C9H9NO3S (P-1) | HSE06 | computed smallest valence-to-conduction band separation at the same k-point: 3.45 eV | computed Eg^SOC: 3.43 eV